First-principles data

formula, symmetry, case, functional, remark, ΔEf [eV]
ordered AlP₀.₈₇₅As₀.₁₂₅, Pm, "neutral native As interstitial, 32-atom supercell, elemental reference states", DFT-HSE06, doubtful: it includes the strain energy of another functional's geometry, 4.41
SnZnCoO₄, Imma, "neutral Zn vacancy, 28-atom supercell, elemental reference states", DFT-PBEsol, doubtful, 1.28
GaCoRhNb, I-4m2, "neutral Ga vacancy, 32-atom supercell, elemental reference states", DFT-r2SCAN, -, 2.17
SrCuBiSe3, P-1, "neutral Se vacancy (5-fold site), 36-atom cell, from the pure elements", DFT-PBEsol, -, 2.05
ReVMo₂Te₈, Imm2, "neutral Te vacancy (site 3 of 4), 24-atom supercell, elemental reference states", DFT-HSE06, doubtful: it includes the strain energy of another functional's geometry, 3.05
InIr₂Ti, P4/mmm, "neutral interstitial N atom, 32-atom supercell, elemental reference states", r²SCAN+D3(BJ), -, -0.09
Cu₇Ge, Fm-3m, "neutral Ge vacancy, 32-atom simulation cell, Ge-rich chemical potentials", DFT-HSE06, doubtful: it includes the strain energy of another functional's geometry, 1.33
palladium(II) chloride, -, "neutral Pd antisite on the Cl site in a sheet, 36-atom simulation cell, Pd-rich chemical potentials", DFT-HSE06, -, 2.07
In4AlP2Sb3, P1, "neutral Sb vacancy (site 3 of 3), 30-atom cell, from the pure elements", MACE-MPA-0 (machine-learned potential), -, 1.83
Ga₂BAs₃, I-4m2, "neutral Ga antisite on the As site (next to 4 Ga), 54-atom supercell, elemental reference states", DFT (LDA), doubtful: it includes the strain energy of another functional's geometry, 1.47
Al₇AgCa₂, P4mm, "neutral interstitial C atom, 40-atom supercell, elemental reference states", BEEF-vdW, doubtful: it includes the strain energy of another functional's geometry, 2.31
Zn₄AuHf, P6/mmm, "neutral Au antisite on the Hf site, 36-atom supercell, elemental reference states", DFT-PBEsol, -, 1.33
Ba3Al5, P63/mmc, "neutral Ba vacancy (14-fold site), 32-atom cell, Al-rich", MACE-MPA-0 (machine-learned potential), -, 1.41
Cu₅NiPt₂, Pmmm, "neutral Cu vacancy (site 3 of 4), 32-atom supercell, elemental reference states", vdW-DF-cx, doubtful: it includes the strain energy of another functional's geometry, 1.82
Ba5Sr4Ca4, P-1, "neutral Ba interstitial, 26-atom cell, from the pure elements", DFT-r2SCAN, "doubtful: the cells may differ in a second way, such as a distortion that only some of them made, so their differences needn't come from the stated change", 0.59
Al₂In₅P₄Sb₃, Cm, "neutral Sb vacancy (next to 4 In), 42-atom supercell, elemental reference states", r²SCAN+SOC, -, 1.70